| Crystal | Space group | Method | Remark | Energy of formation [eV/atom] |
|---|---|---|---|---|
| orthorhombic Ag₄In₂SnSb | Pmm2, orthorhombic | PBE+D3 | - | 0.0 |
| hexagonal Al₂SeS | P-6m2, hexagonal | PBE+D3 | doubtful: it includes the strain energy of another functional's geometry | -0.8 |
| orthorhombic TiTaO₄ | Cmmm, orthorhombic | r²SCAN | doubtful: it includes the strain energy of another functional's geometry | -3.1 |
| rhombohedral ZrMoCN | R3m, rhombohedral | PBE | - | -0.7 |
| Mg3Ir | P63/mmc | PET-MAD-S 1.6 (machine-learned potential) | - | -0.3 |
| CdHg2Se2Te | Imm2 | PBE | doubtful: it includes the strain energy of another functional's geometry | -0.3 |
| ZnLaScO4 | I4mm | r²SCAN | - | -2.9 |
| rhombohedral SnGeBi₂Te₅ | R3m, rhombohedral | rev-vdW-DF2 | - | -0.2 |